[DFT-HSE06] HfO2 (Pca21), N on O's site next to N on O's site, charge +1, spin 1/2, on the O site with 3 Hf at a mean 2.10 Å and the O site with 3 Hf at a mean 2.10 Å, about C1 symmetry, nucleus: N with 1 N at 1.37 Å and 2 Hf at 2.05 to 2.16 Å, part of the defect and with the most spin (remark: the electron may be partly the host's own): p-projected spin magnetization within the atom's PAW sphere = 0.368 electrons